When MgZnAl₄O₈ (magnesium zinc aluminum oxide) (space group F-43m) is calculated with HSE06@PBE, the computed bandgap energy is 6.14 eV.